DFT results

Al12Cu3Ag [No. 69], Li_Cu (next to 4 Ag and 8 Al), substitution level 1/6 by r2SCAN+rVV10 -> density of electronic states g(E) within roughly 0.4 eV on either side of the Fermi level 0.277 states/eV per atom
FrTe [Pbam], Se substituting for Te, 1 in 16 by DFT-HSE06 -> calculated max. energy gap near EF 1.838 eV, calculated HOMO-LUMO energy gap ΔEHL 1.838 eV
Pt2Pd3Cu [P4/mmm], (110) surface, 3.9 Å film by EAM (force field) -> specific surface energy 1.98 J m⁻²
Y2NO [R-3m], C substituting for N, 1 in 7 by DFT-r2SCAN -> energy of substitution 2.10 eV
CeSbTe [P4/nmm], (101) surface, 7.8 Å film by PBEsol+SOC -> magnetic moment 0.24 Bohr magnetons per atom
Ti3Te5 [No. 2], P_Te (site 4 of 5), substitution level 1/20 by DFT-PBEsol -> density of electronic states g(E) within roughly 0.4 eV on either side of the Fermi level 0.633 states/eV per atom
Cu4PdY5(101) [No. 123], thickness t = 10.1 Å by DFT-PBEsol -> specific surface energy 1.49 J m⁻²
RhY2Si2(100) [No. 127], thickness t = 6.5 Å by DFT-PBEsol -> density of electronic states g(E) within roughly 0.2 eV on either side of the Fermi level 0.839 states/eV per atom